Simulation summary

(2×2)-O/Ru(0001) (0.25 ML, hcp hollow), surface O atom (bonded to 3 Ru, and to Zr of the adsorbate; 0.2 Å above the adsorbate-free surface's top heavy atom) beside intact adsorbed ZrCl4, areal coverage of 0.99 per square nanometer | RPBE ΔSCF on r2SCAN+rVV10 geometries (remark: its lab check passed, but had no case like this) | Fermi-referenced O 1s XPS binding energy calibrated to a single measured peak: 530.83 eV
trigonal BaSi₂ (P3̄m1, trigonal), r2SCAN-optimized geometry | LAK | vF (Fermi-surface average): 6.53 ×10⁵ m/s
Ag (Fm-3m), In on Ag's site at the intrinsic stacking fault on (111) | r2SCAN (VASP) (remark: not checked against measurements) | ΔE_seg (site adjacent to the fault plane, nearest position, negative = segregation favored): -0.020 eV
amorphous In-Ga mixed oxide with a molar In-to-Ga ratio of 1:5, In atom (bonded to 6 O; 3.13 Å from the defect) at interstitial H (charge -1; as H on metal; nearest metals Ga at 1.6 Å, Ga at 2.0 Å, Ga at 2.4 Å, In at 3.1 Å and Ga at 3.2 Å) | DFT (r2SCAN) (remark: such values missed their lab check, which had only other elements; a learned potential made the glass; usually not the lowest form at this charge) | ¹¹⁵In nuclear quadrupole coupling constant (C_Q): 139 MHz | quadrupolar asymmetry: 0.54
InGaZnO₄ (P2/m, monoclinic), Ag-for-Ga substitution, no cation disorder, lowest-energy defect geometry at each charge | hybrid DFT (HSE06) (remark: the supercell may bias an open shell's anisotropy; not checked against measurements) | hydrostatic strain-induced shift in formation energy for charge state q = +1 at ΔV/V = -1.5%, with EF at the valence band maximum: 143 meV | hydrostatic strain-induced shift in formation energy for charge state q = +1 at ΔV/V = +1.5%, with EF at the valence band maximum: -146 meV | formation enthalpy change of the defect in charge state +1 with -2% equibiaxial strain in the (001) plane, Fermi energy at the valence-band edge: 125 meV | formation enthalpy change of the defect in charge state +1 with +2% equibiaxial strain in the (001) plane, Fermi energy at the valence-band edge: -113 meV | formation energy relative to the unstrained crystal at -1% strain under [100] uniaxial stress, charge +1, Fermi energy at the valence band edge: -16 meV | formation energy relative to the unstrained crystal at +1% strain under [100] uniaxial stress, charge +1, Fermi energy at the valence band edge: 12 meV
Ge-substituted ZrO₂ with the tetragonal P42/nmc structure and an Ge cation fraction of 6.25%, epitaxial constraint: polar phase (111), biaxial strain -3%, orientation of lowest energy for this phase, 1 SQS, Zr₃₀Ge₂O₆₄ | HSE06 on r2SCAN+rVV10 geometries (remark: not checked against measurements; the tetragonal cell is distorted, and is tetragonal only on average) | calculated VBM–CBM gap (counting any defect levels): 5.78 eV
monoclinic HfO2 (P21/c), Si on Hf's site next to interstitial N, charge +2, C1 symmetry, local vibrational mode: the 2nd highest of 4, an asymmetric O-N-O stretch | DFT (r2SCAN) | fraction of the mode's kinetic energy localized on the defect's N atom: 0.65 | modal KE fraction (O neighbour, 1.32 Å from defect N): 0.17 | modal KE fraction (O neighbour, 1.31 Å from defect N): 0.15
Sn on W's site in free-standing monolayer 2H-WS2 | hybrid DFT (HSE06) (remark: such values missed their lab check) | (1+/0) CTL above the VBM: 0.31 eV | (1+/0) CTL below the CBM: 2.05 eV | CTL (+1/0) w.r.t. vacuum: -5.80 eV | (0/1-) CTL above the VBM: 1.25 eV | (0/1-) CTL below the CBM: 1.11 eV | CTL (0/-1) w.r.t. vacuum: -4.86 eV
aqueous-phase conversion of [Ru(H₂O)₆]³⁺ to [Ru(C₆H₄NO₂)(H₂O)₄]²⁺ by uptake of C₆H₄NO₂⁻ and loss of 2 H₂O, ligand, in any protonation state: picolinate | PBE0-D3(BJ)/SMD//B3LYP-D4 with no outer waters (remark: the same calculation in ωB97M-V/SMD missed its lab check; the method's mean absolute error on like measurements is 8.8 log units) | binding constant expressed as log10 K at 25 °C: 29.6
gaseous Nb(SH)3, name: tris(sulfanyl)niobium | CCSD(T)//ωB97X-D3(BJ) (remark: not checked against measurements; the neutral has a lower form) | vertical ionisation energy (VIE): 7.79 eV | ionization energy (adiabatic): 7.35 eV | vertical electron affinity: 1.27 eV | adiabatic EA (anion rearranges during geometry optimization): 3.32 eV
amorphous In-Ga mixed oxide with a molar In-to-Ga ratio of 3:1, O atom (bonded to 1 In and 2 Ga; 3.82 Å from the defect) at interstitial H (charge +1; as a hydroxyl; nearest metals Ga at 2.5 Å, In at 2.7 Å, Ga at 2.9 Å, Ga at 3.2 Å and In at 3.2 Å) | LAK on r2SCAN geometries (remark: such values missed their lab check; a learned potential made the glass) | NQCC C_Q for ¹⁷O: 5.78 MHz
(0001) facet of LaF₃, ligand transfer F* + SiCl(CH3)3 → Cl* + SiF(CH3)3, which hands Cl to a top La atom (originally bonded to 9 F), 1.33 nm² slab cell | ωB97M-V//r2SCAN+rVV10 (remark: r2SCAN+rVV10 missed its lab check on barriers; includes a rearrangement after desorption) | Ea,overall (largest rise from any state to a later one, incl. desorption): 0.71 eV
one Fe atom on free-standing monolayer 1H-MoS2 with a vacancy of one Mo and three of its S neighbours (cut from the upper face), where it lands from above, in a periodic sheet of 77 atoms | HSE06+rVV10 on r2SCAN+rVV10 geometries | HOMO energy relative to the vacuum level on the atom's side: -6.24 eV | LUMO energy relative to the vacuum level on the atom's side: -5.43 eV
4H-SiC, complex of a P-for-Si substitution and a vacant C site, 4H polytype, charge +2, spin 1/2, on the quasi-cubic site of C and the quasi-cubic site of Si, about C3v symmetry | DD-PBE0 on HSE06 geometries | spin population summed over all C atoms: 0.30 electrons | spin population summed over all P atoms: 0.34 electrons | spin population summed over all Si atoms: 0.35 electrons
Si-O bond breaking by HF(aq) plus H₃O⁺(aq) in SiO₂ modeled as a Si(OH)F₂-OSiH₃ cluster, associative reaction path, 1 M etchant as a preformed complex, 3 added explicit waters | LC-ωPBE-D3(BJ)/SMD//B3LYP-D4 (remark: this method missed its lab check; the change with temperature is unreliable) | log10 of the Eyring rate constant per bond (s⁻¹) at 80 °C and 1 M preassociated etchant: 3.4
gas-phase reaction RhHI2 → RhI + HI | ωB97M-V//PBE0-D3(BJ) (remark: not checked against measurements; the saddle lies below the separated products; unsure, as CCSD(T) disagrees; a ground state's spin is unsure; spin-contaminated; the program warned about an electronic state; the products need a change of spin) | Δ‡H at 298 K (one step): 103.0 kJ/mol | one-step free-energy barrier, ΔG‡, at T = 298 K and p = 1 bar: 98 kJ/mol | one-step free-energy barrier, ΔG‡, at T = 500 K and p = 1 bar: 95 kJ/mol | one-step free-energy barrier, ΔG‡, at T = 700 K and p = 1 bar: 92 kJ/mol
Ta2N (P-31m), Co migration by the interstitial mechanism | RPBE on r2SCAN geometries (remark: not checked against measurements) | migration barrier within the (001) plane: 1.86 eV | activation energy for migration in three dimensions: 2.48 eV | solution energy at the highest saddle point, relative to bulk Co: 5.39 eV
CCO/Mo(111) adsorption system | rev-vdW-DF2 | shortest C–Mo bond length between adsorbate and surface: 2.13 Å | shortest O–Mo bond length between adsorbate and surface: 2.01 Å | C-C bond length of the adsorbed species: 1.45 Å | d_C–O of the adsorbed species: 1.35 Å
an adlayer of CH3 on Ni-terminated δ-Ni2Si(100) (axes b < a < c), 1.05 nm² cell | optB88-vdW//rev-vdW-DF2 (remark: not checked against measurements) | average E_ads at 9.6 adsorbates/nm², negative for exothermic adsorption: -1.72 eV
Ta-doped InGaZnO₄ (R3m, 6.25% of Ga sites, 7.7×10²⁰ cm⁻³), gallium and zinc occupying different crystal layers, neutral dopant superlattice, r2SCAN cell parameters of the undoped host, SOC excluded | TASK on r2SCAN geometries (remark: the same calculation in HSE06 missed its lab check) | calculated Δ(EC − EV) on doping for the host-like band edges: -0.025 eV
second transition state in the aqueous cleavage of the Si-Si bond of SiH2(OH)-SiH2SiH3 (a cluster model of silicon) by water, 3 further explicit waters, in pure water, direct path with no adduct; at this point: 2 H transfers | ωB97M-V/SMD//B3LYP-D4 | IAO-derived charge of the silicon center: 1.38 e | partial charge on the leaving silicon from intrinsic atomic orbital analysis: -0.16 e
the reaction Hf(NH)Cl3* → HfCl3* + NH* on Hf/N-terminated HfN(100) | harmonic transition-state theory on r2SCAN+rVV10//rev-vdW-DF2 (remark: the same calculation in rev-vdW-DF2 missed its lab check on barriers; the program warned about an electronic state; only an estimate, as no saddle converged) | log₁₀(k_−1/s⁻¹), reverse step, per site with θ = 1 for each reacting adsorbate, T = 300 °C: 8.7
BPSG dielectric containing three boron and two phosphorus atoms per 14 silicon atoms (represented by Si₂₈B₆P₄O₇₅), reaction Si-O + H2O → Si-OH + H-O of one molecule with one Si-O bond, a single typical 1.62 Å bond between the attacked Si (bound to 4 O) and the leaving O (bound to 2 Si, bond angle 143°) | PBE0-D3(BJ) on r2SCAN+rVV10 geometries (remark: the same calculation in r2SCAN+rVV10 missed its lab check on reaction energies; the glass is a bond-switching model) | net reaction energy E_rxn (reference: molecule in vacuum and empty glass matrix, negative values favorable): 0.36 eV
bixbyite In₂O₃, indium–oxygen divacancy, charge 0, spin 1/2, on the In site with 6 O at a mean 2.19 Å, about C1 symmetry, nucleus: In with 6 O at 2.13 to 2.25 Å, 2.25 Å from the atom with the most spin | DD-PBE0 on HSE06 geometries (remark: this charge is never the stable one) | Voronoi spin population of the atom: -0.006 electrons
rhombohedral Bi2Te3 (R-3m), Cr on Bi's site | DD-RSH-CAM (remark: spin-orbit coupling matters here, and is left out; less sure for a partly filled d or f shell; this method missed its lab check) | (0/1-) CTL above the VBM: 0.15 eV | (0/1-) CTL below the CBM: 0.55 eV
surface reaction Ti(CH₃)Cl₃(ads) + SiCl₃(ads) → Ti(CH₃)Cl₂(ads) + SiCl₄(ads) on Si-terminated C54 TiSi₂(111) | harmonic transition-state theory on RPBE//rev-vdW-DF2 (remark: a pose that displaces a surface atom is lower; only an estimate, as no saddle converged) | log₁₀(k_−1/s⁻¹), reverse step, per site with θ = 1 for each reacting adsorbate, T = 300 °C: 3.3
gas-phase DEA reaction AlH₃(AsH₃) + e⁻ → AlH₂(AsH₃) + H⁻ | B2GP-PLYP-D3(BJ)//ωB97X-D3(BJ) (remark: not checked against measurements) | Eth (thermochemical, 0 K): 3.03 eV
α-Al₂O₃ (R3̄c, rhombohedral), complex of a N-for-O substitution and a vacant O site, charge state -1, C1 symmetry | DFT (r2SCAN) | mean separation of the defect's nitrogen atom from 4 neighbouring aluminum atoms: 1.856 Å | net integrated spin magnetization: 0 Bohr magnetons
thermal ALD of rhodium films on Rh(111) from RhCl₃, with CH₃CH₂OH as the second reactant, doses: 10 Pa for 2 s then 100 Pa for 10 s, with 5 s purges | a mean-field microkinetic model on RPBE//rev-vdW-DF2 (worse than guessing on published processes) (remark: this model missed its lab check; unlimited, CVD-like growth from an endless supply of gas) | net areal density of Rh atoms added per cycle at 200 °C: 2.0 atoms/nm² | net areal density of Rh atoms added per cycle at 300 °C: 40 atoms/nm² | net areal density of Rh atoms added per cycle at 400 °C: 960 atoms/nm²
Hhfac adsorbed on Ir(211), Hhfac: hexafluoroacetylacetone (enol) | detailed balance with unit sticking on RPBE//rev-vdW-DF2 (remark: the same calculation in rev-vdW-DF2 missed its lab check on binding energies) | log10 k_des (s⁻¹) at 200 °C: 11.4 | log10 k_des (s⁻¹) at 300 °C: 12.7 | log10 k_des (s⁻¹) at 400 °C: 13.6
a-MgSiO₃, reaction Si-O + HF → Si-F + H-O of one molecule with one Si-O bond, attack on Si with 4 O ligands, at one bond of length 1.59 Å selected for a low TS, leaving O attached to 1 Si and 2 Mg at 90° and 135° relative to the bond | r2SCAN on r2SCAN+rVV10 geometries (remark: barely checked against measurements; a learned potential made the glass; other bonds change too; probably about 0.2 eV too low, to judge by coupled cluster on molecules; the search is unsure in glasses with a metal; the highest of 2 saddles; the attacked bond doesn't fully break; counted from a lower form of the glass) | saddle-point energy (isolated molecule + pristine glass taken as zero): -0.15 eV
surface-bound HCHO on aluminum-terminated RuAl(100) | r2SCAN+rVV10//rev-vdW-DF2 (remark: the same calculation in rev-vdW-DF2 missed its lab check) | adsorbate binding energy (negative = attractive): -1.84 eV | formation energy taking CH₄(g), H₂O(g) and H₂(g) as reference states: 0.77 eV